Calculated properties

formula & symmetry & case & method & remark & result \\
\hline
NiCuAl & P3m1 & (11-20) surface, 5.3 Å film & PBEsol & - & mean distance to the nearest neighbour 2.382 Å; distance between the film's outermost nuclei 4.289 Å; shortest distance between two atoms 2.317 Å \\
KVSe$_2$ & C2/c, #15 & - & PBE & - & density of states within about 0.2 eV of the Fermi level 0.598 states/eV per atom \\
tetragonal Al1 Bi3 Ga2 & I$\bar{4}$m2 & (100)-oriented surface, film 4.5 angstroms in thickness & MACE-MPA-0 (machine-learned potential) & - & surface energy 0.30 J/m2 \\
ordered In$_{0.5}$Ga$_{0.5}$AlSe$_3$ & R3, #146 & - & PBE0 & - & calculated widest gap near the Fermi level 1.784 eV; calculated gap between filled and empty levels 1.784 eV \\
ordered Si$_{0.5}$Ge$_{0.5}$ & P$\bar{6}$m2, #187 & +0.8% biaxial strain in the (0001) plane & r2SCAN & - & lattice constant a 3.938 Å; lattice constant c 6.442 Å \\
rhombohedral Bi1 Ge1 Sb1 Te4 & R3m & neutral point defect V$_\text{Sb}$, cell size N$_{atoms}$ = 28 & rVV10 & - & mean outward shift of the defect site's first shell of neighbours -0.033 Å; largest shift of a host atom 0.290 Å \\
Hf$_4$ZrCN$_4$ & Cm, #8 & neutral N monovacancy (site 1 of 4), vs. pure elements, 30 atoms/cell & PBE & doubtful: it includes the strain energy of another functional's geometry & formation energy 3.53 eV \\
ordered Sn$_{0.25}$Si$_{0.75}$O$_2$ & Cmmm, #65 & neutral H in an interstitial position, vs. pure elements, 24 atoms/cell & TPSS & doubtful: it includes the strain energy of another functional's geometry & formation energy 3.45 eV \\